CoSi [P2₁3], Hᵢ, H₂ partial pressure of 1 bar, provided no compound precipitates by r2SCAN meta-GGA (remark: not checked against measurements) → log10 of the hydrogen solubility (atoms per host atom) at 100 °C -16.0, log10 of the hydrogen solubility (atoms per host atom) at 400 °C -10.6, log10 of the hydrogen solubility (atoms per host atom) at 800 °C -8.1
Ti3SiC2 [P63/mmc], interstitial H, under 1 bar of H2, if no compound forms by RPBE on rescaled r2SCAN geometries (remark: not checked against measurements) → log10 of the hydrogen solubility (atoms per host atom) at 100 °C -10.4, log10 of the hydrogen solubility (atoms per host atom) at 400 °C -7.3, log10 of the hydrogen solubility (atoms per host atom) at 800 °C -5.8